Simulation summary

Ga₄Se₃S [Cm, monoclinic], sheet, 4 ML by r2SCAN+D3(BJ) -> mean nearest-neighbour distance 2.406 Å, vertical height h between the lowest and highest atoms 28.75 Å, average layer-to-layer distance 7.987 Å
L12 In₃Sc [Pm3̄m, cubic], (111)-oriented surface, 10.3 Å thin film by GGA-PBEsol -> mean nearest-neighbour distance 3.061 Å, geometric slab thickness excluding atomic radii 8.117 Å, minimum nearest-neighbour distance 3.012 Å
Ni₂Fe₅ [C2/m, monoclinic], (100)-oriented surface, 4.1 Å thin film by GGA-PBEsol -> mean nearest-neighbour distance 2.364 Å, geometric slab thickness excluding atomic radii 3.033 Å, minimum nearest-neighbour distance 2.303 Å
TaC [F4̄3m, cubic], (110)-oriented surface, 13.6 Å thin film by r2SCAN meta-GGA -> mean nearest-neighbour distance 2.054 Å, geometric slab thickness excluding atomic radii 12.01 Å, minimum nearest-neighbour distance 2.009 Å
VHfSe₄ [P2₁/c, monoclinic], (001)-oriented surface, 11.9 Å thin film by GGA-PBEsol -> mean nearest-neighbour distance 2.428 Å, geometric slab thickness excluding atomic radii 10.41 Å, minimum nearest-neighbour distance 2.292 Å
h-MgO [P6₃/mmc, hexagonal], (112̄0)-oriented surface, 3.5 Å thin film by GGA-PBE -> mean nearest-neighbour distance 1.970 Å, geometric slab thickness excluding atomic radii 1.771 Å, minimum nearest-neighbour distance 1.970 Å
nickeline (NiAs), (112̄0)-oriented surface, 7.3 Å thin film by GGA-PBE -> mean nearest-neighbour distance 2.357 Å, geometric slab thickness excluding atomic radii 5.586 Å, minimum nearest-neighbour distance 2.313 Å
SiWN₂ [P3m1, trigonal], (112̄0)-oriented surface, 4.3 Å thin film by GGA-PBE -> mean nearest-neighbour distance 1.845 Å, geometric slab thickness excluding atomic radii 3.292 Å, minimum nearest-neighbour distance 1.766 Å
ZnBeS₂ [R3m, rhombohedral], (112̄0)-oriented surface, 5.4 Å thin film by GGA-PBEsol -> mean nearest-neighbour distance 2.098 Å, geometric slab thickness excluding atomic radii 4.035 Å, minimum nearest-neighbour distance 2.020 Å
YInScAlN4 [Cm], (010) surface, 8.8 Å film by GGA-PBE -> mean nearest-neighbour distance 1.996 Å, geometric slab thickness excluding atomic radii 7.360 Å, minimum nearest-neighbour distance 1.838 Å
PbGe [F-43m], (110) surface, 9.1 Å film by GGA-PBE -> mean nearest-neighbour distance 2.785 Å, geometric slab thickness excluding atomic radii 7.586 Å, minimum nearest-neighbour distance 2.762 Å
SiS₂ [P2₁/c, monoclinic], sheet, 1L by PBE+D3(BJ) -> mean nearest-neighbour distance 2.140 Å, vertical height h between the lowest and highest atoms 3.199 Å, cell parameter a 5.876 Å, b-axis lattice constant 7.601 Å
Pt₂GeSi, (010) film, about 12 Å thick, orientation given in the ordered crystal's axes, with lead in place of the outermost germanium by GGA-PBE -> mean nearest-neighbour distance 2.447 Å, vertical height h between the lowest and highest atoms 11.54 Å, distance from a substituted site to the nearest host atom in the film 2.877 Å
Ta₂HfC₃ [P3̄m1, trigonal], (101̄0)-oriented surface, 11.0 Å thin film by GGA-PBEsol -> mean nearest-neighbour distance 2.111 Å, geometric slab thickness excluding atomic radii 9.761 Å, minimum nearest-neighbour distance 1.989 Å
Au₂Cs₂Br₃Cl₃ [Fmm2, orthorhombic], (110)-oriented surface, 4.0 Å thin film by GGA-PBE (remark: doubtful: the k-mesh, or the interpolation on it, may be too coarse) -> mean nearest-neighbour distance 2.623 Å, minimum nearest-neighbour distance 2.328 Å
FePd [R-3m], (11-20) surface, 6.7 Å film by GGA-PBEsol -> mean nearest-neighbour distance 2.542 Å, geometric slab thickness excluding atomic radii 5.344 Å, minimum nearest-neighbour distance 2.437 Å
Al₂Ru₄NbTi [R3̄m, rhombohedral], (101̄0)-oriented surface, 3.7 Å thin film by GGA-PBEsol -> mean nearest-neighbour distance 2.445 Å, geometric slab thickness excluding atomic radii 2.631 Å, minimum nearest-neighbour distance 2.222 Å
WNbSi₄ [C2/m, monoclinic], (100)-oriented surface, 16.1 Å thin film by GGA-PBE -> mean nearest-neighbour distance 2.602 Å, geometric slab thickness excluding atomic radii 14.47 Å, minimum nearest-neighbour distance 2.540 Å
CoIrSi₂ [P2₁, monoclinic], (001)-oriented surface, 4.6 Å thin film by GGA-PBE -> mean nearest-neighbour distance 2.330 Å, geometric slab thickness excluding atomic radii 2.865 Å, minimum nearest-neighbour distance 2.282 Å
rock-salt InN [Fm3̄m, cubic], (001)-oriented surface, 9.3 Å thin film by GGA-PBEsol -> mean nearest-neighbour distance 2.305 Å, geometric slab thickness excluding atomic radii 6.948 Å, minimum nearest-neighbour distance 2.301 Å
CaTe, (110) film, ≈9 Å thick, Ca → Mg substitution at the outermost Ca sites by GGA-PBEsol -> mean nearest-neighbour distance 2.906 Å, vertical height h between the lowest and highest atoms 6.828 Å, distance from a substituted site to the nearest host atom in the film 2.801 Å
BiSb₃Te₆ [Pm, monoclinic], sheet, 1L by PBE+D3(BJ) -> mean nearest-neighbour distance 3.020 Å, vertical height h between the lowest and highest atoms 7.475 Å, cell parameter a 4.262 Å, b-axis lattice constant 7.401 Å
TiPtSTe3 [Pm], sheet, 1 layer by PBE+D3(BJ) -> mean nearest-neighbour distance 2.545 Å, vertical height h between the lowest and highest atoms 3.478 Å, cell parameter a 3.675 Å, b-axis lattice constant 6.209 Å
W₃Ti₂ [C2/m, monoclinic], (100)-oriented surface, 6.4 Å thin film by GGA-PBEsol -> mean nearest-neighbour distance 2.585 Å, geometric slab thickness excluding atomic radii 4.807 Å, minimum nearest-neighbour distance 2.518 Å
PdCoFe₂ [P4/mmm, tetragonal], (110)-oriented surface, 7.8 Å thin film by GGA-PBE -> mean nearest-neighbour distance 2.459 Å, geometric slab thickness excluding atomic radii 5.900 Å, minimum nearest-neighbour distance 2.377 Å
NbMo [Cmmm], (010) surface, 11.5 Å film by GGA-PBE -> mean nearest-neighbour distance 2.744 Å, geometric slab thickness excluding atomic radii 9.223 Å, minimum nearest-neighbour distance 2.689 Å
VSrN₂ [P2₁/c, monoclinic], (010)-oriented surface, 7.3 Å thin film by GGA-PBEsol -> mean nearest-neighbour distance 1.945 Å, geometric slab thickness excluding atomic radii 5.945 Å, minimum nearest-neighbour distance 1.703 Å
GeSiO₄ [Cmmm, orthorhombic], (010)-oriented surface, 12.4 Å thin film by GGA-PBE -> mean nearest-neighbour distance 1.811 Å, geometric slab thickness excluding atomic radii 11.75 Å, minimum nearest-neighbour distance 1.707 Å
chalcopyrite GaCuSe₂ [I4̄2d, tetragonal], (110)-oriented surface, 11.9 Å thin film by GGA-PBEsol -> mean nearest-neighbour distance 2.375 Å, geometric slab thickness excluding atomic radii 10.64 Å, minimum nearest-neighbour distance 2.313 Å
CuOsZr₂ [P4/mmm, tetragonal], (110)-oriented surface, 6.9 Å thin film by GGA-PBE -> mean nearest-neighbour distance 2.748 Å, geometric slab thickness excluding atomic radii 4.706 Å, minimum nearest-neighbour distance 2.694 Å
hcp Ag [P63/mmc], (0001) surface, 4.7 Å film by GGA-PBEsol -> mean nearest-neighbour distance 2.841 Å, geometric slab thickness excluding atomic radii 2.317 Å, minimum nearest-neighbour distance 2.841 Å
GaInSe₂ [P6₃mc, hexagonal], sheet, 3 ML by PBE+D3(BJ) -> mean nearest-neighbour distance 2.572 Å, vertical height h between the lowest and highest atoms 21.55 Å, average layer-to-layer distance 8.209 Å